DFT results

| crystal | symmetry | system | theory | remark | result |
|---|---|---|---|---|---|
| Cs2NaLi2Br5 | C2/m, monoclinic | - | WC | - | reciprocal of the direction-averaged inverse hole effective mass 1.364 m_e |
| HfZr3N4O2 | Amm2, orthorhombic | - | mTASK | doubtful | reciprocal of the direction-averaged inverse hole effective mass 0.858 m_e |
| Lu4Sn3GeO14 | R-3m | - | DFT-r2SCAN | doubtful | reciprocal of the direction-averaged inverse hole effective mass 1.138 m_e |
| Mg2Cd2S3Se | Cm, monoclinic | - | DFT-HSE06 | doubtful | reciprocal of the direction-averaged inverse hole effective mass 0.619 m_e |
| Bi2YInO6 | Pc, monoclinic | - | DFT-PBEsol | doubtful | reciprocal of the direction-averaged inverse hole effective mass 1.957 m_e |
| AlSbO4 | Pnc2, orthorhombic | - | DFT-r2SCAN | - | reciprocal of the direction-averaged inverse hole effective mass 2.149 m_e |
| Sn3Ge3N8 | Imm2, orthorhombic | - | DFT-HSE06 | - | reciprocal of the direction-averaged inverse hole effective mass 0.744 m_e; Hill-averaged shear modulus G_H 130.0 GPa; aggregate Young's modulus Y (VRH) 325.3 GPa; Hill-averaged Poisson ratio 0.251; calculated Vickers hardness (empirical relation) 19.63 GPa; isotropic aggregate V_P 7.417 km/s |
| SnO2 | P63/mmc | - | MS2 | doubtful | reciprocal of the direction-averaged inverse hole effective mass 3.658 m_e |
| Cs3BiTe3 | R3m, rhombohedral | - | WC | - | reciprocal of the direction-averaged inverse hole effective mass 1.399 m_e |
| MnC2O6 | R-3, rhombohedral | 2D sheet, thickness 1 layer | rVV10 | - | reciprocal of the direction-averaged inverse hole effective mass 1.395 m_e; largest local magnetic moment (spin contribution) 2.572 μB |
| Li2BeGeSe4 | I-4, tetragonal | - | AM05 | - | reciprocal of the direction-averaged inverse hole effective mass 0.459 m_e |
| In4Se3S | P2/m, monoclinic | 2D sheet, 2 monolayers | r2SCAN+D3(BJ) | - | reciprocal of the direction-averaged inverse hole effective mass 4.227 m_e |
| gamma-Mg2GeO4 | - | - | DFT-HSE06 | - | reciprocal of the direction-averaged inverse hole effective mass 0.924 m_e |
| Zn5Cd3S8 | Cm, monoclinic | - | DFT-PBEsol | - | reciprocal of the direction-averaged inverse hole effective mass 0.395 m_e; mixing energy relative to ZnS and CdS in the P63mc structure 16.62 meV per atom |
| MgP2 | Pna21 | - | vdW-DF-cx | - | reciprocal of the direction-averaged inverse hole effective mass 0.784 m_e |
| PbMgAsO4Cl | C2/c | - | DFT-HSE06 | - | reciprocal of the direction-averaged inverse hole effective mass 2.344 m_e |